Calculated properties

formula & symmetry & method & calculated min. direct gap [eV] \\
\hline
KBiO3 & Pnma & BEEF-vdW & 0.48 \\